formula	symmetry	system	functional	remark	result
monoclinic ZrO2	-	missing O atom next to H at an interstitial site (V_O–H_i), charge -2, spin 1/2, on the O site with 4 Zr at a mean 2.21 Å, about C1 symmetry, nucleus: Zr with 1 H at 2.07 Å and 6 O at 2.07 to 2.31 Å, 3.27 Å from the atom with the most spin	DFT-HSE06	not checked against measurements	⁹¹Zr quadrupole coupling constant C_Q 25.3 MHz; quadrupole asymmetry parameter 0.80
HfZrO4	Pc	H at an interstitial site next to a native O interstitial (H_i–O_i), polar orthorhombic phase, Hf and Zr in alternate (001) planes, charge 0, spin 1/2, about C1 symmetry, nucleus: Zr with 7 O at 2.10 to 2.24 Å, 3.6 Å from the atom with the most spin	r2SCAN on HSE06 geometries	this charge is never the stable one	⁹¹Zr quadrupole coupling constant C_Q -15.6 MHz; Voronoi spin population of the atom 0.003 electrons